Calculated properties

| crystal | space group | functional | result |
|---|---|---|---|
| Bi3Sc5S | P63/mcm, #193 | DFT (r2SCAN) | mean Sc Bader volume 13.0 Å3; mean Bi Bader volume 38.2 Å3; mean S Bader volume 23.0 Å3 |
| NaZnPuO5 | C2/c | DFT (r2SCAN) | ΔEf -2.1 eV atom⁻¹ |